Calculated properties

Crystal	Method	Remark	Eth (thermochemical, 0 K) [eV]
the gas-phase ion-pair formation e⁻ + SiH2(tBu) → SiH2⁻ + tBu⁺ + e⁻	PBE0-D3(BJ)//ωB97X-D3(BJ)	not checked against measurements	7.93